{"formula": "[Cu(NH3)5(H2O)]3+ (solvent: water)", "case": "octahedral, triplet", "xc": "B3LYP-D4/C-PCM with 12 explicit outer waters", "Cu–NH₃ distance (mean) [Å]": 2.064, "average copper–water bond length [Å]": 2.075, "number of H-bonds donated to outer-shell waters": 11, "count of accepted hydrogen bonds from outer-sphere water": 0.00}